Ag3Al3Ni2 [P4mm] by MACE-MPA-0 (machine-learned potential) -> formation energy -0.08 eV per atom
TaNi2 [I4/mmm] by rSCAN (remark: doubtful: it includes the strain energy of another functional's geometry) -> formation energy -0.31 eV per atom
PbTiCSn [P3m1] by rev-vdW-DF2 -> formation energy 0.14 eV per atom
AgMnPtSn [F-43m] by r2SCAN+rVV10 (remark: doubtful: it includes the strain energy of another functional's geometry) -> formation energy -0.30 eV per atom
HfNbO4 [Cmmm] by LAK (remark: doubtful: it includes the strain energy of another functional's geometry) -> formation energy -3.33 eV per atom
Fe6PtNi [P4/mmm] by TPSS (remark: doubtful: it includes the strain energy of another functional's geometry) -> formation energy 0.00 eV per atom
ScYAl2O6 [Imm2] by DFT (PBE) -> formation energy -3.21 eV per atom
HfZrS4 [P-4m2] by DFT (r2SCAN) (remark: doubtful: it includes the strain energy of another functional's geometry) -> formation energy -1.55 eV per atom
NbTi [Cmmm] by MACE-MPA-0 (machine-learned potential) -> formation energy 0.04 eV per atom
AgBiCl6Rb2 [P4/mmm] by PET-MAD-S 1.6 (machine-learned potential) -> formation energy -1.49 eV per atom
Co7W [Pmm2] by DFT (PBE) -> formation energy 0.06 eV per atom
CsCl-type CsI [Pm-3m] by DFT (r2SCAN) -> formation energy -1.92 eV per atom [measured: formation enthalpy -337 kJ/mol (298 K)]
AlIn4Sb5 [Cm] by PET-OMAD-S (machine-learned potential) -> formation energy -0.08 eV per atom
Mg5S4Se [R3m] by MACE-MPA-0 (machine-learned potential) -> formation energy -1.38 eV per atom
Sn2W2S7Se [Pm] by r2SCAN+rVV10 (remark: doubtful: it includes the strain energy of another functional's geometry) -> formation energy -0.37 eV per atom
AlC2Ti3 MAX phase by DFT (PBEsol) -> formation energy -0.85 eV per atom
H2NbO6Ta [C2/c] by PW91 (remark: doubtful: it includes the strain energy of another functional's geometry) -> formation energy -2.28 eV per atom
Cs2LiLuCl6 [R-3m] by PBE+D3(BJ)+SOC (remark: doubtful: it includes the strain energy of another functional's geometry) -> formation energy -2.26 eV per atom
C2Ge2Si5Sn [R3m] by rSCAN (remark: doubtful: it includes the strain energy of another functional's geometry) -> formation energy 0.48 eV per atom
Ga4PBiSb2 [I-4] by PBEsol+D3(BJ) (remark: doubtful: it includes the strain energy of another functional's geometry) -> formation energy -0.07 eV per atom
Br4ORb6 [R-3c] by DFT (PBEsol) -> formation energy -1.65 eV per atom
GaAlN2 [R-3m] by PET-OMat-S (machine-learned potential) -> formation energy -0.64 eV per atom
AgBiO2 [P21/m] by SevenNet-l3i5+D3(BJ) (machine-learned potential) -> formation energy -0.81 eV per atom
YIn4N5 [C2/m] by DFT (PBEsol) -> formation energy -0.24 eV per atom